Simulation summary

According to HSE06 ΔSCF on r2SCAN+rVV10 geometries, an F atom (bonded to S; F-S 1.57 Å; one of 2 alike) of intact adsorbed SF4 on a-HfO2 with OH coverage of 6.7 nm⁻² (surface coverage 0.84 nm⁻²) (remark: its lab check passed, but had no case like this; one small patch, and a learned potential made the glass; less sure, as electrons probably drifted into a level that the hole pulls down) has a F 1s BE (vs. E_vac of the adsorbate-free surface, one-point calibration to experiment) of 693.12 eV.